First-principles data

compound & case & functional & remark & IR intensity per cell from the dynamic dipole normal to the surface [km/mol] \\
\hline
hydroxylated α-Al$_{2}$O$_{3}$(0001) with a bridging OH density of 15.3 nm⁻² & band of the umbrella of CH3 bonded to Si (3 modes per cell) at the reacting site after the step O-H* + SiMe3(NMe2) → O-SiMe3* + HNMe2, 1.4 nm² per periodic cell & DFT-PBEsol & not checked against measurements; the product may have lower forms & 31 \\